Computed values

The reaction SiCl2(g) + H* → SiHCl2* (insertion in a surface bond) at a surface Si atom on Si(001)-2x1:H (periodic surface cell, 2.36 nm²) was studied in ωB97M-V//r2SCAN+rVV10 (remark: not checked against measurements), where its adsorption energy before reaction (negative if bound) equals -0.55 eV and its reaction energy (from the separated reactants to the product) equals -1.83 eV.

The reaction OH* + CF3COOH → O2CCF3* + H2O (surface group's replacement) on amorphous SiO2 with a surface OH concentration of 4.1 per nm² (periodic surface cell, 1.45 nm²) was studied in HSE06-D3(BJ)//r2SCAN+rVV10 (remark: not checked against measurements; one patch of a glass that a learned potential made), where its adsorption energy before reaction (negative if bound) equals -0.97 eV, its reaction energy (from the separated reactants to the separated products) equals 0.05 eV, its reaction energy (from the separated reactants to the separated products, at the best site found) equals -0.09 eV, its reaction energy (from the separated reactants to the adsorbed products, before desorption) equals -0.46 eV and its desorption energy of the gaseous product equals 0.52 eV.